Simulation summary

Compound, Space group, Case, Theory, Result
orthorhombic potassium aurate, Immm, -, hybrid DFT (HSE06), calculated band gap 3.17 eV
tetragonal AgAt2In, I4/mcm, -, hybrid DFT (HSE06), calculated least direct gap 0.92 eV; density 7.35 g/cm³
monoclinic NiO6PbSi2, C2/c, -, r2SCAN+U, formation energy -2.39 eV per atom
trigonal Mn4ScZr, P-3m1, -, DFT (r2SCAN), largest atomic moment 3.59 μB; magnetisation 0.00 T; size of the spin polarisation at Fermi level 0.0 %; lead of parallel spins over the best other order -198 meV per magnetic atom
tetragonal KMnSb2, I4/mmm, -, r2SCAN+rVV10, density 4.62 g/cm³; energy above competing phases 58 meV/atom; cohesive energy 2.85 eV/atom; states at Fermi level 0.36 per eV per atom
orthorhombic Ba5NiZn2, Fmmm, -, DFT (r2SCAN), formation energy -0.04 eV per atom
tetragonal AgCu2NaSe2, P4/nmm, -, DFT (r2SCAN), density 6.41 g/cm³; energy above competing phases 66 meV/atom; cohesive energy 3.21 eV/atom
orthorhombic CdCu2SnTe4, Pmn21, -, r2SCAN+rVV10, magnetic moment 0.00 μB per atom
orthorhombic CsO6TeV, Ima2, -, DFT (r2SCAN), calculated least direct gap 2.34 eV
La3HfSb5, P63/mcm, -, r2SCAN+rVV10, magnetic moment 0.00 μB per atom
triclinic FeNaS2, P1, -, DFT (r2SCAN), calculated band gap 1.05 eV
monoclinic Br4PdPt, P2/c, -, HSE06+D3, calculated band gap 1.53 eV
monoclinic Ba3O8Ti2, Cm, -, DFT (r2SCAN), formation energy -3.06 eV per atom
monoclinic O6OsSr2Y, P21/c, transition: Néel, r2SCAN fit to orders, Curie-Weiss temperature by the fit to orders -291 K
orthorhombic BGdIr4, Cmmm, -, DFT (r2SCAN), calculated band gap 0.00 eV
cubic F6KPd2Rb, Fm-3m, -, DFT (r2SCAN), largest atomic moment 1.21 μB; magnetisation 0.00 T; lead of parallel spins over the best other order -380 meV per magnetic atom
orthorhombic K2Se3Ti, Cmc21, -, DFT-PBE, density 3.23 g/cm³; cohesive energy 3.73 eV/atom
cubic PdSnZr, F-43m, -, the RPA on formation and cohesion (on PBEsol's orbitals), cohesive energy by the RPA 5.10 eV per atom
hexagonal Laves phase Os2Y, -, -, DFT (r2SCAN), bulk modulus 225 GPa
hexagonal CuMn2Ni2Th, P6/mmm, -, DFT-PBE, largest atomic moment 2.93 μB; magnetisation 0.87 T; size of the spin polarisation at Fermi level 39 %; lead of parallel spins over the best other order 101 meV per magnetic atom
triclinic Cr2Fe4O11Sr2, P1, -, r2SCAN+U, formation energy -2.21 eV per atom
NaVH4, P-6, -, DFT (r2SCAN), magnetic moment 0.00 μB per atom
monoclinic Cl2CuK, C2/m, -, "r2SCAN, of the electrons alone, at long wavelengths", refractive index 1.659; birefringence 0.127
hexagonal CaN2W, P63/mmc, -, DFT-PBE, calculated band gap 0.23 eV
orthorhombic CdK2O2, Pbcn, -, hybrid DFT (HSE06), calculated least direct gap 2.84 eV
monoclinic CaGeO5Zr, C2/c, -, DFT-PBE, formation energy -2.72 eV per atom
rhombohedral F12Pb2Zn3, R-3, -, r2SCAN+rVV10, volume 14.3 Å³ per atom
cubic AlMoOsRe, F-43m, -, DFT (r2SCAN), volume 14.5 Å³ per atom
orthorhombic HfPdSb, Pnma, -, hybrid DFT (HSE06), calculated band gap 0.00 eV
monoclinic SSe2, C2, -, "derived from diffusion Monte Carlo on cohesion (with LDA's fixed nodes, against r2SCAN+rVV10)", lowering of the cohesive energy by diffusion Monte Carlo 0.27 eV per atom
orthorhombic BaBe4O5, Cmcm, -, DFT (r2SCAN), formation energy -2.83 eV per atom
RbPdH, Cmcm, -, DFT (r2SCAN), calculated least direct gap 1.07 eV